nickel metaborate (NiB2O4) (C2/c, monoclinic) was studied in r2SCAN+rVV10, where its largest atomic magnetic moment equals 1.66 Bohr magnetons, its magnetization equals 0.00 T and its energy of the lowest non-ferromagnetic order relative to the ferromagnetic state equals -11 meV per magnetic atom.

Within r2SCAN, Sr2IrNbO6 (P21/m) is found to have a theoretical density of 7.30 g/cm^3, a decomposition energy (negative if stable) of 31 meV per atom and a cohesion energy of 6.01 eV per atom.